First-principles data

wurtzite GaP (space group P63mc), +0.5% uniaxial strain along [1-100] / GFN1-xTB (tight binding) / strain energy 0.180 meV/atom / longitudinal stress in uniaxial tension (+) or compression (−) 0.512 GPa
ordered Mg0.5Hg0.5S (space group R3m), -3.6% biaxial strain in the (0001) plane, other dimensions held / LDA / strain energy 30.73 meV/atom / average in-plane stress (tensile positive) -6.137 GPa
ordered LiCl0.5Br0.5 (space group R-3m), +0.75% shear strain between [1-100] and [0001] / PET-OMat-S (machine-learned potential) / strain energy 0.052 meV/atom / shearing stress 0.117 GPa
LiAg2 (space group P-62m), -3.6% uniaxial strain along [1-100] / MACE-MPA-0 (machine-learned potential) / strain energy 4.106 meV/atom / longitudinal stress in uniaxial tension (+) or compression (−) -2.109 GPa